Simulation summary

| Formula | Symmetry | Method | ħω_p (intraband, unscreened) [eV] | Lowest unscreened intraband plasma energy over electric-field directions [eV] | Lowest-energy plasmon [eV] | LSPR quality factor −ε′/ε″ (λ = 633 nm) | Solar absorptance of an opaque sample [%] | Luminous transmittance of a 10 nm thick film [%] |
|---|---|---|---|---|---|---|---|---|
| orthorhombic ZnMg₂La₃ | Cmmm, orthorhombic | DFT-r2SCAN | 3.21 | 3.02 | 10.89 | 0.35 | 38 | 24 |
| Y2Ag3Zn | Pmm2 | DFT-r2SCAN | 4.52 | 4.03 | 11.54 | 1.2 | 29 | 42 |